compound, system, method, remark, "θeq(200 °C, 10 Pa NH₃) [per nm²]", "θeq(300 °C, 10 Pa NH₃) [per nm²]", "θeq(400 °C, 10 Pa NH₃) [per nm²]"
Al/Cu-terminated θ-CuAl₂(101) slab with adsorbed NH₃, cell cross-section 1.41 nm^2, harmonic free energies on optB88-vdW//rev-vdW-DF2, "not checked against measurements; rough, and ignores reactions", 0.0, 0.0, 0.0